At the r2SCAN level, an O atom (bonded to 2 In and 1 Zn; 3.89 Å from the defect) at interstitial H (charge +1; as a hydroxyl; nearest metals Zn at 2.2 Å, Zn at 2.4 Å, In at 2.5 Å, Ga at 2.7 Å and Ga at 2.8 Å) in InGaZnO4 in the amorphous state (remark: such values missed their lab check; a learned potential made the glass) shows a nuclear quadrupole coupling constant C_Q of ¹⁷O of 5.55 MHz and an EFG asymmetry parameter η of 0.67.